formula & space group & case & theory & remark & result \\
\hline
OH-functionalized amorphous InGaZnO4 (6.9 groups/nm²) & - & reaction O-H* + Sn(OMe)4 → O-Sn(OMe)3* + MeOH (first ligand exchange), periodic cell with a 1.16 nm² cross section & transition-state theory on HSE06-D3(BJ)//r²SCAN+rVV10 & r2SCAN+rVV10 missed its lab check on barriers; one patch of a glass that a learned potential made; the products lie above the transition state & log10(kf/s⁻¹) at 100 °C starting from the adsorbed pre-reaction complex 5.0; log10(kf/s⁻¹) at 200 °C starting from the adsorbed pre-reaction complex 6.3; log10(kf/s⁻¹) at 300 °C starting from the adsorbed pre-reaction complex 7.1; log10(kf/s⁻¹) at 400 °C starting from the adsorbed pre-reaction complex 7.7 \\
Co_1 on Ta(100) & - & - & r²SCAN+rVV10 & this method missed its lab check on barriers & minimum activation energy for surface diffusion by hopping 1.206 eV \\
C & Fd-3m & W on C's site, net spin 1 μB at charge -1 and 0 μB at charge -2, in a metastable form at charge -1 & HISS & such values missed their lab check & 0 K emission peak width (FWHM) for capture of a CBM electron by the -1 charge state 0.30 eV; photoluminescence linewidth at 0 K for recombination of a valence-band hole with the defect in charge state -2 0.25 eV \\
silicon vacancy near the interface of HfO2/SiO2 on Si0.75Ge0.25(001) coherently strained to Si & - & 1.6 Å into the Si0.75Ge0.25 from interface 4, the lower (001) face of Si0.75Ge0.25 against SiO2, at a site bonded to 4 Si, Fermi level at the VBM of Si0.75Ge0.25, against Si & HISS & one site in one model; the defect moves or rebonds away from this site; includes a wider rearrangement of the stack; not checked against measurements & ΔEf, charge state +1 2.94 eV \\
monoclinic gallium(III) oxide & - & calcium-lithium pair (Ca_{Ga}–Li_{i}), charge +1, spin 1/2, on the Ga site with 6 O at a mean 2.00 Å, about C1 symmetry, nucleus: Li with 4 O at 1.74 to 2.26 Å and 3 Ga at 2.34 to 2.54 Å, part of the defect, 5.21 Å from the atom with the most spin & HSE06 & - & contact hyperfine coupling to the lithium-7 nucleus 0.00 MHz; axial component b of the ⁷Li hyperfine tensor (A∥ = A_iso + 2b) 0.19 MHz; e²qQ/h for ⁷Li -0.45 MHz; ηQ 0.28; site spin magnetisation (Voronoi-cell integration) 0.000 electrons \\
monoclinic hafnia & P21/c & tin-tungsten pair (Sn_{Hf}–W_{Hf}), charge +2, atom: Sn with 6 O at 2.01 to 2.16 Å, part of the defect & PBEsol ΔSCF on r²SCAN geometries & such values missed their lab check, which had only other elements & Sn 3d XPS chemical shift vs. Sn on the Hf site (q = 0) 0.35 eV \\
diamond-cubic germanium & Fd-3m & boron-nitrogen pair (B_{Ge}–N_{Ge}), at the measured lattice, charge 0, C3v symmetry, local vibrational mode: the highest of 3, 2-fold degenerate & r2SCAN & - & fraction of the mode's kinetic energy localized on the defect's B atom 0.92; fraction of the mode's kinetic energy on a Ge atom 2.08 Å from the defect's B atom (largest fraction among 3 such atoms) 0.03; fraction of the mode's kinetic energy on a Ge atom 2.08 Å from the defect's B atom (2nd largest fraction among 3 such atoms) 0.03; kinetic energy fraction of the mode localised on the 3rd largest contributor of the 3 Ge neighbours at 2.08 Å from the defect B 0.03 \\
MgO & Fm-3m & Rh on Mg's site, charge +2, spin 1/2, about D4h symmetry, nucleus: O with 1 Rh at 2.04 Å and 5 Mg at 2.13 to 2.22 Å, 2.04 Å from the atom with the most spin, mean of 2 alike & PBEsol on HSE06 geometries & - & isotropic part of the ¹⁷O hyperfine tensor -0.66 MHz; anisotropic part b of the ¹⁷O hyperfine interaction (A∥ = a_iso + 2b) 0.36 MHz; ¹⁷O quadrupolar coupling constant CQ -5.79 MHz; site spin magnetisation (Voronoi-cell integration) -0.007 electrons \\
F-43m ZnSe with [Cl_Se] = 1.4×10²¹ cm⁻³ (6.25% of Se sites) & - & neutral dopants in a periodic supercell, undoped r2SCAN lattice parameters, without SOC & HSE06 on r²SCAN geometries & not checked against measurements & relative band velocity at EF (doped/undoped, with the dopant-array band-folding correction) 0.98; spectral weight of the band crossing EF after unfolding 85 %; Cl-projected weight of the band at EF 4.8 %; site-projected band weight at the Fermi surface (replaced atom, before doping) 2.7 % \\
ligand-dissociation step Al(acac)(CH3)* → Al(acac)* + CH3* over Ru(10-11) & - & acac: acetylacetonate & RPBE//rev-vdW-DF2 & - & barrier height from the adsorbed reactant to the transition state 0.88 eV \\
cubic rocksalt (B1) Al0.75Sc0.25N with magnesium and silicon substituting 4.17% and 4.17% of the cations, respectively & - & fully relaxed Al32Sc12Si2Mg2N48 supercell, one special quasi-random structure & PBEsol & the same calculation in HSE06 missed its lab check & calculated E_gap (counting any defect levels) 1.67 eV \\
Q³ α-cristobalite SiO2(101) surface (4.9 SiOH nm⁻²) & - & band of the bend of OH bonded to C and Hf (mixed with the wag of CH2 bonded to C and O; twist of CH2 bonded to C and O; the higher in wavenumber of 2 such; one mode per cell) at the reacting site after the step O-HfCl3* + glycol → O-HfCl2(OCH2CH2OH)* + HCl (earlier: HfCl4 binds at O-H and loses Cl as HCl), lateral cell size 1.6 nm² & r²SCAN+rVV10 & such values missed their lab check in r2SCAN+rVV10; the product may have lower forms & harm. freq. 1195 cm^-1 \\
SiH3SiHSiH3 adsorbed on Ni-terminated δ-Ni2Si(100) (axes b < a < c) precovered with 5.7 CO per nm² & - & simulation cell of 1.05 nm² in the surface plane & rev-vdW-DF2 & this method missed its lab check on clean surfaces; the layer rearranges into a higher form than its reference, and a lower one may exist; an adsorbate has partly split & reaction energy of formation from gaseous SiH4 and gaseous H2 -1.67 eV \\
gaseous InMe(NEt2) & - & name: (diethylamido)(methyl)indium & binary-encounter-Bethe (BEB) theory on G0W0 levels//ωB97X-D3(BJ) & this method missed its lab check & total electron ionization (EI) cross-section maximum 23.0 Å² \\
rutile germania & - & fluorine-nitrogen pair (F_{O}–N_{O}), charge +1, spin 1/2, about C2v symmetry, nucleus: Ge with 5 O at 1.86 to 1.88 Å and 1 N at 1.97 Å, 1.97 Å from the atom with the most spin & PBEsol on HSE06 geometries & the isotropic part lacks core polarization & ⁷³Ge Fermi contact hyperfine interaction 11.6 MHz; ⁷³Ge dipolar hyperfine constant T (A∥ = a_iso + 2T) 0.30 MHz \\
NiAl(001)/KNbO3(001)/NiAl(001) capacitor (P4mm film, Ni-terminated electrodes) under short-circuit boundary conditions & - & 16 cation planes thick, ending in NbO2 below and KO above, CsCl-type NiAl strained to fit the film, abrupt single-domain model, polarized toward the top interface, at the interface that the polarization points toward & r²SCAN+rVV10 & not checked against measurements & distance along the interface normal from the film's last cations to the 1st electrode layer 2.35 Å; buckling of the first electrode layer 0.34 Å; Bader charge per unit area of the electrode half nearer the interface 0.69 e/nm²; ⟨q_Bader⟩ of the film's outermost O atoms -1.16 e; height of the film's outermost O atom relative to its last cation plane 0.18 Å \\
cubic boron arsenide & - & tantalum substitutional on boron & r²SCAN with HSE06 band edges & unreliable, as a larger cell changes the relaxation energy greatly & Franck–Condon relaxation energy on electron trapping by the +1 charge state 0.09 eV \\
amorphous In-Ga-Zn oxide (In:Ga:Zn = 2:1:3) & - & O atom (bonded to 1 Ga and 3 Zn at 1.81 to 2.13 Å), defect-free, quenched sample 5 & LAK on r²SCAN geometries & such values missed their lab check; a learned potential made the glass & C_Q(¹⁷O) 3.94 MHz \\
reaction RhCp(CO)2* → RhCp(CO)* + CO* on Rh(111) precovered with 7.6 CO per nm² & - & simulation cell of 1.57 nm² in the surface plane & optB88-vdW//rev-vdW-DF2 & the same calculation in rev-vdW-DF2 missed its lab check on clean surfaces' barriers & barrier height from the adsorbed reactant to the transition state 0.04 eV; apparent activation energy relative to the gas-phase reactant -2.87 eV; transition-state destabilization relative to the clean surface, both energies referenced to the gas (positive = less stable) 0.26 eV \\
bare TiN(100) & - & S atom (bonded to Ti of the surface) of adsorbed atomic S, coverage 0.86 per nm² & PBEsol ΔSCF on r²SCAN+rVV10 geometries & its lab check passed, but had no case like this; a bond of the surface opens & S 2p3/2 binding energy (referenced to the Fermi level, calibrated to one measured line) 160.05 eV \\
the reactant complex of the gas-phase protolysis Pt(MeCp)(CH3)2(OH) + H2O → Pt(MeCp)(CH3)(OH)2 + CH4 & - & singlet & ωB97X-D3(BJ) & - & d(H–C) for the bond formed by the reaction 3.42 Å; Mayer bond index of the H-C bond that the reaction creates 0.00 \\
reaction SiH3CH3* → CH3* + SiH3* on Ni/Si-terminated NiSi(111) precovered with 5.2 CH3 per nm² & - & simulation cell of 1.16 nm² in the surface plane & rev-vdW-DF2 & this method missed its lab check on clean surfaces' barriers; the barrier may be too high, as the path starts above the reactants' lowest state; the layer rearranges into a higher form than its reference, and a lower one may exist; the clean surface was searched harder than the layer; it binds differently on the clean surface & transition-state destabilization relative to the clean surface, both energies referenced to the gas (positive = less stable) 0.47 eV \\
iridium (Ir) & Fm-3m & cleavage along a (111) plane decorated with B interstitials, 1 B per 4 primitive in-plane unit cells (planar density 3.91 × 10¹⁴ cm⁻²), electrically neutral cell, fracture plane between layers 2.22 Å apart, B inside the crystal before fracture & r2SCAN & - & QTAIM atomic charge q(B) 0.38 e; d_min(B-Ir) 2.058 Å \\
gaseous MoF4(OH) & - & name: tetrafluoro(hydroxo)molybdenum & binary-encounter-Bethe (BEB) theory on G0W0 levels//ωB97X-D3(BJ) & not checked against measurements & total electron ionization (EI) cross-section maximum 10.8 Å²; electron impact energy at maximum σ_ion 110 eV \\